DFT results

compound & symmetry & system & method & remark & result \\
\hline
MgScAuPt & P4mm & on the lattice of MgScIrPt & r²SCAN & - & phonon-limited basal-plane resistivity at room temperature 12.37 micro-ohm cm; ρ$_{c}$ (phonon-limited, 300 K) 11.81 micro-ohm cm; electron-phonon coupling strength λ 0.448; average distance an electron travels between collisions at room temperature 8.488 nm \\
Cs2PdBr3Cl & Amm2 & - & r²SCAN & doubtful & electron band mass 1.22 m₀ \\
TiGeO$_{4}$ & I-4m2 & +2% biaxial strain in the (001) plane, other dimensions held & HSE & - & calculated energy gap 3.95 eV \\
Na$_{3}$InP$_{2}$ & Ibam & -3% biaxial strain in the (001) plane & GGA-PBEsol & doubtful & orientationally averaged electronic relative permittivity ε$_{r}$,∞ 8.026; n$_{∞}$ (orientational average) 2.833 \\
RbNa$_{2}$CuO$_{2}$ & Pnnm & - & MACE-MPA-0 (machine-learned potential) & - & softest optical mode frequency at q = 0 (negative if unstable) 36.25 1/cm \\
In$_{4}$GeS$_{3}$ & I4/mmm & - & r2SCAN+rVV10 & doubtful: it includes the strain energy of another functional's geometry & E$_{form}$ -0.50 eV/atom \\
Ga$_{4}$Se$_{3}$S$_{5}$ & P1 & +2.4% biaxial strain in the (001) plane, other dimensions held & GGA-PBEsol & doubtful & orientationally averaged electronic relative permittivity ε$_{r}$,∞ 7.997; n$_{∞}$ (orientational average) 2.828 \\
Mo2SSeTe2 & Pm & - & rVV10 & without LO-TO splitting & maximum zone-center phonon frequency (no LO-TO splitting) 390 1/cm \\
ZrAuAg4 & P6/mmm & - & r2SCAN+SOC & - & density of states within about 0.2 eV of the Fermi energy 0.534 states/eV per atom \\
Nb5Cr & Cmmm & -2.4% biaxial strain in the (010) plane & GGA-PBEsol & - & density of states within about 0.2 eV of the Fermi energy 1.282 states/eV per atom; ΔE vs. the undeformed cell 8.085 meV/atom; direction-averaged in-plane stress σ$_{ip}$ (positive for tension) -3.524 GPa \\
RuPSe & P2$_{1}$/c & - & PET-MAD-S 1.6 (machine-learned potential) & - & softest optical mode frequency at q = 0 (negative if unstable) 129.9 1/cm \\
La$_{4}$Ge$_{2}$Br$_{3}$Cl & Cm & - & DFT-LDA & doubtful: it includes the strain energy of another functional's geometry & E$_{form}$ -1.69 eV/atom \\